DFT results

crystal, space group, case, theory, remark, result
RuAl3, P6_3/mmc, +2% biaxial strain parallel to (11-20), r2SCAN+rVV10, "doubtful: the average over energy may be far from the value at the Fermi level itself, and can even change the other way", electronic DOS in a window of about ±0.2 eV centered on the Fermi energy 0.240 states/eV per atom
monoclinic NbTe2, C2/m, -, HLE17, -, electronic DOS in a window of about ±0.2 eV centered on the Fermi energy 0.475 states/eV per atom
Rh2CuAl3, P4/mmm, -, DFT (LDA), -, electronic DOS in a window of about ±0.2 eV centered on the Fermi energy 0.243 states/eV per atom
La2Pd4Al3Si, P-4m2, -, DFT-HSE06, doubtful, electronic DOS in a window of about ±0.2 eV centered on the Fermi energy 0.489 states/eV per atom
BaAu2, P6/mmm, -, LAK, -, electronic DOS in a window of about ±0.2 eV centered on the Fermi energy 0.279 states/eV per atom; Fermi velocity averaged over the Fermi surface 6.877 10⁵ m/s
Hf3S4SeTe, P3m1, "+1.6% equibiaxial strain in (0001), other strain components zero", HSE06+D3(BJ), -, electronic DOS in a window of about ±0.2 eV centered on the Fermi energy 0.127 states/eV per atom
Fe2Co3Pd4, C2/m, -, DFT-PBEsol, -, electronic DOS in a window of about ±0.2 eV centered on the Fermi energy 0.926 states/eV per atom; degree of spin polarisation around EF -70.56 %; largest local spin magnetic moment μ_spin 2.947 μB
Fe2RuB3, R32, -, PBEsol+SOC, -, electronic DOS in a window of about ±0.2 eV centered on the Fermi energy 0.399 states/eV per atom
BaPtCdGa2, I-4m2, -, DFT-PBEsol, -, electronic DOS in a window of about ±0.2 eV centered on the Fermi energy 0.670 states/eV per atom
HfPtCuIn, F-43m, -, DFT-HSE06, -, electronic DOS in a window of about ±0.2 eV centered on the Fermi energy 0.222 states/eV per atom; Fermi velocity averaged over the Fermi surface 5.723 10⁵ m/s
Hf4B2GeZn, P-6m2, lattice fixed to that of Hf4C2GeZn, DFT-HSE06, -, electronic DOS in a window of about ±0.2 eV centered on the Fermi energy 0.387 states/eV per atom
TiNi2Si6, P-3m1, -, vdW-DF-C09, -, electronic DOS in a window of about ±0.2 eV centered on the Fermi energy 0.400 states/eV per atom